Computed values

1. non-crystalline Ga-Zn oxide of metal composition Ga:Zn = 1:5, Zn atom (bonded to 4 O; 2.48 Å from the defect) at interstitial H (charge +1; as a hydroxyl; nearest metals Ga at 2.4 Å, Zn at 2.4 Å, Zn at 2.5 Å, Ga at 2.6 Å and Zn at 2.7 Å): r2SCAN meta-GGA (remark: such values missed their lab check; a learned potential made the glass) C_Q (e²qQ/h) of ⁶⁷Zn -20.2 MHz, asymmetry parameter of the nuclear quadrupole interaction 0.71
2. non-crystalline Ga-Zn oxide of metal composition Ga:Zn = 1:2, Zn atom (bonded to 4 O at 1.93 to 2.08 Å), defect-free quenched configuration #6: r2SCAN meta-GGA (remark: such values missed their lab check; a learned potential made the glass) C_Q (e²qQ/h) of ⁶⁷Zn 24.5 MHz, asymmetry parameter of the nuclear quadrupole interaction 0.21
3. non-crystalline Ga-Zn oxide of metal composition Ga:Zn = 1:1, Zn atom (bonded to 4 O; 3.83 Å from the defect) at an O vacancy (charge 0; the missing O was bonded to 1 Ga and 3 Zn; nearest metals Zn at 1.4 Å, Zn at 1.8 Å, Zn at 2.1 Å, Ga at 2.2 Å and Ga at 3.5 Å): HSE06 on r2SCAN geometries (remark: such values missed their lab check; a learned potential made the glass) C_Q (e²qQ/h) of ⁶⁷Zn -25.4 MHz
4. non-crystalline In-Zn oxide of metal composition In:Zn = 1:5, Zn atom (bonded to 3 O and 1 H; to 3 O without the defect; 1.72 Å from the defect) at two interstitial H from a split H2 (charge 0; as one H on metal and a hydroxyl; the metals nearest to either H are Zn at 1.7 Å, Zn at 1.7 Å, Zn at 2.3 Å, Zn at 2.4 Å and Zn at 2.6 Å): HSE06 on r2SCAN geometries (remark: such values missed their lab check; a learned potential made the glass) C_Q (e²qQ/h) of ⁶⁷Zn 21.3 MHz
5. amorphous In-Ga-Zn oxide (In:Ga:Zn = 1:1:4), Zn atom (bonded to 4 O; 3.92 Å from the defect) at interstitial H (charge -1; as H on metal; nearest metals Zn at 1.6 Å, Zn at 1.7 Å, In at 2.9 Å, In at 2.9 Å and Zn at 3.0 Å): LAK on r2SCAN geometries (remark: such values missed their lab check; a learned potential made the glass; usually not the lowest form at this charge) C_Q (e²qQ/h) of ⁶⁷Zn -19.1 MHz
6. non-crystalline In-Zn oxide of metal composition In:Zn = 1:3, Zn atom (bonded to 4 O at 1.96 to 2.04 Å) (the lower in coupling of 2 such), defect-free quenched configuration #6: HSE06 on r2SCAN geometries (remark: such values missed their lab check; a learned potential made the glass) C_Q (e²qQ/h) of ⁶⁷Zn -19.4 MHz
7. non-crystalline In-Zn oxide of metal composition In:Zn = 1:2, Zn atom (bonded to 4 O; to 5 O without the defect; 2.23 Å from the defect) at interstitial H (charge +1; as a hydroxyl; nearest metals Zn at 2.2 Å, In at 2.5 Å, In at 2.7 Å, Zn at 2.8 Å and Zn at 2.9 Å): LAK on r2SCAN geometries (remark: such values missed their lab check; a learned potential made the glass) C_Q (e²qQ/h) of ⁶⁷Zn -24.9 MHz
8. amorphous indium gallium zinc oxide with an atomic ratio of In:Ga:Zn = 2:1:3, Zn atom (bonded to 4 O; 3.68 Å from the defect) at an O vacancy holding one H (charge -1; as H on metal; the missing O was bonded to 2 In and 2 Zn; nearest metals In at 2.2 Å, In at 2.3 Å, Zn at 2.4 Å, Ga at 2.9 Å and Zn at 3.0 Å): LAK on r2SCAN geometries (remark: such values missed their lab check; a learned potential made the glass; it may ionize in a larger cell; metals trap two of the electrons, and in HSE06 such forms are almost never as stable as charge +1; the sign means little, as η is near 1) C_Q (e²qQ/h) of ⁶⁷Zn -12.2 MHz
9. amorphous indium gallium zinc oxide with an atomic ratio of In:Ga:Zn = 1:3:6, Zn atom (bonded to 4 O at 1.92 to 2.04 Å), defect-free quenched configuration #5: HSE06 on r2SCAN geometries (remark: such values missed their lab check; a learned potential made the glass) C_Q (e²qQ/h) of ⁶⁷Zn 21.9 MHz
10. amorphous In-Zn oxide (In:Zn = 5:1), Zn atom (bonded to 4 O; 2.91 Å from the defect) at interstitial H (charge +1; as a hydroxyl; nearest metals In at 2.5 Å, In at 2.6 Å, In at 2.7 Å, In at 2.8 Å and Zn at 2.9 Å): LAK on r2SCAN geometries (remark: such values missed their lab check; a learned potential made the glass) C_Q (e²qQ/h) of ⁶⁷Zn -23.2 MHz
11. amorphous In-Zn oxide (In:Zn = 2:1), Zn atom (bonded to 4 O at 1.95 to 2.14 Å), defect-free, quenched sample 7: HSE06 on r2SCAN geometries (remark: such values missed their lab check; a learned potential made the glass) C_Q (e²qQ/h) of ⁶⁷Zn 33.2 MHz
12. amorphous indium gallium zinc oxide with an atomic ratio of In:Ga:Zn = 1:1:2, Zn atom (bonded to 4 O at 1.89 to 2.00 Å), defect-free quenched configuration #8: r2SCAN meta-GGA (remark: such values missed their lab check; a learned potential made the glass) C_Q (e²qQ/h) of ⁶⁷Zn -17.9 MHz, asymmetry parameter of the nuclear quadrupole interaction 0.46